Compound & Space group & Case & Method & Result \\
\hline
copper & Fm-3m & Ge impurity on the (111) surface, Ge substituting for an edge Cu atom of the close-packed B-type step (triangular microfacet) on unreconstructed vicinal (332), terrace width 11.7 Å, one Ge per 7.6 Å of step & GGA-PBEsol & Δz above the unrelaxed step-edge atoms -0.02 angstrom; lateral offset from the unrelaxed step edge toward the lower terrace -0.08 angstrom; shortest Ge-Cu interatomic distance 2.50 angstrom \\
Mo & Im-3m & solute Zn on the (110) surface, unreconstructed, with the step along [1-11], on the vicinal (5 4 -1) surface with terraces 11.5 Å wide, one Zn per 8.1 Å of step, with Zn in place of a step-edge Mo atom & GGA-PBEsol & Δz above the unrelaxed step-edge atoms -0.07 angstrom; lateral offset from the unrelaxed step edge toward the lower terrace -0.07 angstrom; shortest Zn-Mo interatomic distance 2.66 angstrom \\
elemental rhodium & Fm-3m & adsorbed Cl* on the (111) facet, unreconstructed, B step (close-packed, triangular microfacet), vicinal (332), terrace width 12.3 Å, 1 Cl per 8.0 Å of step, Cl at the step bonded to 1 step-edge and 1 terrace Rh & GGA-PBEsol & Δz above the unrelaxed step-edge atoms 0.18 angstrom; lateral offset from the unrelaxed step edge toward the lower terrace 2.33 angstrom; shortest Cl-Rh interatomic distance 2.35 angstrom \\